{"compound": "Ge2SSe", "space_group": "Pmn21", "method": "r2SCAN", "remark": "doubtful: it includes the strain energy of another functional's geometry", "formation energy [eV/atom]": -0.2}
{"compound": "D022 TaAl3", "space_group": "I4/mmm", "system": "-2% uniaxial strain along [001]", "method": "EAM (force field)", "ΔE vs. the undeformed cell [meV atom⁻¹]": 0.880, "σ_uniaxial (tensile > 0) [GPa]": -0.775}
{"compound": "LiTaTeO6", "space_group": "Imma, #74", "method": "r2SCAN", "computed bandgap energy [eV]": 3.1}
{"compound": "fcc Ni", "system": "non-spin-polarized", "method": "PBE", "remark": "doubtful", "electronic DOS in a window of about ±0.4 eV centered on the Fermi energy [states/eV per atom]": 2.179}